First-principles data

crystal & symmetry & case & theory & remark & result & experimental value \\
\hline
Ir2 La7 Te2 & No. 44 & neutral antisite Te on the Ir sublattice (TeIr), 33-atom cell, from the pure elements & mBEEF & doubtful: it includes the strain energy of another functional's geometry & defect formation energy -1.13 eV & - \\
Nb2 Pt2 S3 Se1 Te4 & - & ultrathin sheet & WC & doubtful: it includes the strain energy of another functional's geometry & energy of formation -0.46 eV per atom & - \\
CaPtGa2 & - & (010) film, about 10 Å thick & hybrid DFT (HSE06) & - & density of states within about 0.2 eV of the Fermi level 0.364 states/eV per atom & - \\
Co4Ni5 & I4/mmm & (100) surface, 14.7 Å film & MACE-MPA-0 (machine-learned potential) & - & surface energy 2.69 J/m² & - \\
Cu2Ga2Te3S & C2 & - & DFT (PBEsol) & - & onset of strong absorption (10 per μm) 1.396 eV; reflectance at 589 nm 36.15 %; refractive index at 589 nm 3.419; extinction coefficient at 589 nm 1.376; refractive index at 193 nm 1.556; extinction coefficient at 193 nm 2.255 & - \\
hcp Ru & P63/mmc & (10-11) surface, 6.1 Å film & DFT (r2SCAN) & - & work function 4.91 eV & Ru (P63/mmc): work function 4.8 eV (polycrystal, preferred literature value) \\
rock-salt TiN & No. 225 & substitutional Pd on the Ti site (PdTi), 3.7% Pd & DFT (PBEsol) & doubtful: the cells may differ in a second way, such as a distortion that only some of them made, so their differences needn't come from the stated change & density of states within about 0.4 eV of the Fermi level 0.380 states/eV per atom & - \\
(110) Co1 Te1 Y3 surface & No. 11 & 3.5 Å film & hybrid DFT (HSE06) & - & density of states within about 0.2 eV of the Fermi level 0.665 states/eV per atom & - \\
(110) Co4 Ru1 Zr5 surface & No. 123 & 9.0 Å film & DFT (r2SCAN) & - & net moment 0.22 μB per atom & - \\
ZrNi2Si2 & I4/mmm & Ga substituting for Si, 25% Ga & DFT (r2SCAN) & - & density of states within about 0.4 eV of the Fermi level 0.648 states/eV per atom & - \\
(110) Ge1 Si1 Sn2 surface & No. 122 & 6.4 Å film, hydrogen-capped & hybrid DFT (HSE06) & - & electron affinity 3.16 eV & - \\
Br1 H1 N2 Sr4 & No. 166 & neutral vacant H site (VH), 32-atom cell, from the pure elements & BLYP+D3 & doubtful: it includes the strain energy of another functional's geometry & defect formation energy 1.92 eV & - \\